Calculated properties

Calculations on Si2 Zr1 in Cmcm, No. 63 (C49-type, c < a < b, uniaxial tensile stress along [010], other stress components zero) with RPBE yield a tensile Cauchy stress σ at a strain of 15% of 16.0 GPa, a tensile Cauchy stress σ at a strain of 17.5% of 17.3 GPa, a tensile Cauchy stress σ at a strain of 20% of 17.7 GPa, a tensile Cauchy stress σ at a strain of 21.2% of 17.6 GPa and a tensile Cauchy stress σ at a strain of 22.5% of 17.1 GPa.
Calculations on a 6-atom Ta cluster on bare β-Si3N4(0001) (lowest form found, unreacted with the surface) with r2SCAN+rVV10 (remark: this method missed its lab check; rests on an intact structure that is metastable against reacting with the surface; the surface is metastable, as it has a lower form; the flat form isn't level) yield a formation energy per atom with respect to bulk metal of 0.97 eV, a cluster binding energy per atom with respect to atoms in vacuum (> 0 if bound) of 7.34 eV, a fragmentation energy, N → 4 + 2 atoms, both fragments adsorbed of -1.92 eV and a fragmentation energy, N → 3 + 3 atoms, both fragments adsorbed of -2.04 eV.
Calculations on In2O3 (cubic, Ia-3) with a substitutional Cl content of 4.8×10²⁰/cm³ (1.04% of O lattice sites) (neutral dopants in a periodic supercell, undoped r2SCAN lattice parameters) with r²SCAN (remark: not checked against measurements) yield a Δ_SOC(EF − EC) for the undoped host with rigid bands at the same electron concentration n of -0.001 eV.
With rev-vdW-DF2, we obtain for the reaction Rh(C2H4)2(Cp)* → Rh(C2H4)2* + (Cp)* on Rh(100) (remark: the barrier may be too low, as DFT didn't follow the whole path) a stretched Rh-C bond length in the TS geometry (bond breaking) of 2.81 Å, a magnitude of the TS imaginary frequency with the slab atoms held fixed of 18 cm^-1, a q_Bader(ads) at the TS of -0.24 e and a ZPE correction to the forward barrier of 0.00 eV.
With HISS, we obtain for Be on the Si site (Be_{Si}) in 3C-SiC in F-43m, No. 216 (total magnetic moment 2 μB for q = 0 and 1 μB for q = -1) (remark: the spin is unsure) a ΔQ (0/-1) of 1.19 amu^½ Å and a max. atomic displacement, 0/-1 of 0.26 Å.
Calculations on one Na atom adsorbed on Si(111) with each topmost Si atom capped by a single F with r2SCAN+rVV10 (remark: this method missed its lab check on metal adatoms; may depend on the cell and k-mesh; an idealized termination) yield an adatom adsorption energy E_ads (gas-phase atom as zero, negative if bound) of -2.417 eV.
With HSE06 on r2SCAN geometries, we obtain for a Ga atom (bonded to 4 O; 3.76 Å from the defect) at interstitial H (charge +1; as a hydroxyl; nearest metals Zn at 2.4 Å, Ga at 2.5 Å, Zn at 2.6 Å, Ga at 2.6 Å and Zn at 2.8 Å) in amorphous Ga-Zn oxide (Ga:Zn = 1:5) (remark: such values missed their lab check; a learned potential made the glass) a ⁷¹Ga QCC (C_Q) of 28.2 MHz.
With r2SCAN ΔSCF, we obtain for the Cl-P pair (Cl_{S}–P_{S}) in molybdenite (MoS2) in P63/mmc, No. 194 (2H polytype, at the measured lattice, charge 0, atom: Mo with 4 S at 2.39 to 2.40 Å, 1 P at 2.43 Å and 1 Cl at 2.46 Å, 2.4 Å from the defect) (remark: such values missed their lab check, which had only other elements) a Mo 3d core-level shift relative to the perfect crystal of -0.09 eV, an initial-state Mo 3d binding-energy shift with respect to the pristine crystal of -0.07 eV and a screening contribution to the Mo 3d binding-energy shift with respect to the pristine crystal of -0.02 eV.
With HSE, we obtain for oxygen occupying an arsenic lattice site near the interface of Al2O3 on As-terminated In0.5Ga0.5As(001) (7.3 Å into the In0.5Ga0.5As from interface 1, the upper As-terminated (001) face of In0.5Ga0.5As against Al2O3, site bonded to 2 Ga + 2 In) (remark: one site in one model; a metastable level; this method missed its lab check; includes rebonding) a ΔQ (0/-1) of 13.2 amu^½ Å.
With HSE06 on r2SCAN geometries, we obtain for an In atom (bonded to 6 O; 3.91 Å from the defect) at interstitial H (charge +1; as a hydroxyl; nearest metals Ga at 2.6 Å, In at 2.6 Å, In at 2.8 Å, In at 3.0 Å and In at 3.3 Å) in a-InGaZnO (In:Ga:Zn = 4:1:1) (remark: such values missed their lab check, which had only other elements; a learned potential made the glass; the structure isn't a minimum in HSE06; includes a lasting rearrangement of the glass) a ¹¹⁵In quadrupolar coupling constant C_Q of 122 MHz.
Calculations on interstitial Pd in amorphous InGaZnO4 (q = +2, mean over supercells) with PBEsol on r2SCAN geometries (remark: not checked against measurements; a learned potential made the glass; a saddle is unconfirmed; a lower path may be missing) yield an overall barrier to travel 10 Å from the most stable position of 2.81 eV.
With binary-encounter-Bethe (BEB) theory on G0W0 levels//ωB97X-D3(BJ), we obtain for gaseous Ga(OH2) (name: aquagallium) (remark: not checked against measurements) a Maxwellian electron-impact ionization rate coefficient at Te = 2 eV of 3.1e-15 m³/s, a Maxwellian electron-impact ionization rate coefficient at Te = 3 eV of 9.9e-15 m³/s, a Maxwellian electron-impact ionization rate coefficient at Te = 5 eV of 2.9e-14 m³/s and a Maxwellian electron-impact ionization rate coefficient at Te = 10 eV of 8.4e-14 m³/s.